Task: estimate the r2SCAN+SOC result for the (100) surface of mercury thallium chloride HgTlCl in P4/nmm (d_slab = 6.5 Å).
Answer: E_surf 0.22 J/m^2